Bi2Pb3Sb4Te12, free-standing 2D crystal | DFT (PBE) (remark: doubtful: it includes the strain energy of another functional's geometry) | energy of mixing from PbBi2Te4 and PbSb2Te4 as such sheets: -0.562 meV/atom